vdW-DF-cx run on Sr2ZnAl3 (Cm) (remark: doubtful: it includes the strain energy of another functional's geometry) finished: E_form = -0.29 eV atom⁻¹